formula	functional	calculated least direct gap [eV]	calculated band gap with spin-orbit coupling [eV]
fluorite-type HgF2	HSE06 hybrid DFT	2.90	2.47